crystal; symmetry; theory; average DOS within approximately ±0.2 eV of the Fermi level [states/eV per atom]
molybdenum telluride (Mo3Te); Fm-3m; GGA-PBEsol; 1.334